First-principles data

When a neutral Ga-on-Rh antisite (next to 4 Ga, 1 Ge and 8 Rh) in Rh5Ga2Ge (space group Pbam) (32-atom cell) is calculated with DFT (PBEsol), the electronic density of states near the Fermi level (within about 0.4 eV) is 0.505 states/eV per atom.
We ran HSE06 hybrid DFT on the point defect Ag_Pt (site 1 of 2) in cubic Ti6Pt7Al16 (space group Fm-3m, cubic) (substitution level 1/7) and found that its electronic density of states near the Fermi level (within about 0.4 eV) is 0.228 states/eV per atom.
We ran r2SCAN meta-GGA on the point defect Fe_In (site 2 of 2) in trigonal Y9In3N2 (space group P-3m1, trigonal) (substitution level 1/6) and found that its electronic density of states near the Fermi level (within about 0.4 eV) is 0.623 states/eV per atom, its spin polarization ratio near the Fermi energy is -17.09 %, its total magnetic moment per cell is 0.405 μB and its largest atomic spin magnetic moment is 3.253 μB.
We ran HSE06 hybrid DFT on tetragonal NiGa4Al (space group I4/mcm, tetragonal) (remark: doubtful) and found that its electronic density of states near the Fermi level (within about 0.4 eV) is 0.164 states/eV per atom.
When tetragonal Sr2ScIr4Ge3 (space group P-4m2, tetragonal) is calculated with SOGGA, the electronic density of states near the Fermi level (within about 0.4 eV) is 0.458 states/eV per atom.
We ran r2SCAN meta-GGA on the neutral point defect V_Zr (site 2 of 3) in trigonal Zr3CrAl2C2 (space group P3m1, trigonal) (periodic cell with 32 atoms) and found that its electronic density of states near the Fermi level (within about 0.4 eV) is 0.494 states/eV per atom, its spin polarization ratio near the Fermi energy is 2.79 %, its total magnetic moment per cell is 6.739 μB and its largest atomic spin magnetic moment is 2.179 μB.
When a neutral Bi vacancy in Cs2Lu2Bi2S (space group I4/mmm) (35-atom cell) is calculated with HSE06 hybrid DFT, the electronic density of states near the Fermi level (within about 0.4 eV) is 0.144 states/eV per atom.
When trigonal MoVS3Te (space group P3m1, trigonal) is calculated with r2SCAN+rVV10, the electronic density of states near the Fermi level (within about 0.4 eV) is 0.250 states/eV per atom, the spin polarization ratio near the Fermi energy is -9.48 % and the largest atomic spin magnetic moment is 1.172 μB.
We ran DFT (PBEsol) on hexagonal ZrTaSi (space group P-62m, hexagonal) and found that its electronic density of states near the Fermi level (within about 0.4 eV) is 0.770 states/eV per atom.
We ran SCAN+rVV10 on tetragonal Nb3Ir4Zn (space group P4/mmm, tetragonal) and found that its electronic density of states near the Fermi level (within about 0.4 eV) is 0.750 states/eV per atom.
We ran SOGGA11 on a neutral Ge vacancy in Sc4GeAsTe2 (space group P2/m) (32-atom cell) and found that its electronic density of states near the Fermi level (within about 0.4 eV) is 0.438 states/eV per atom.
We ran rMS-RPBEl on tetragonal Ru3CuAl4 (space group P4/mmm, tetragonal) and found that its electronic density of states near the Fermi level (within about 0.4 eV) is 0.398 states/eV per atom.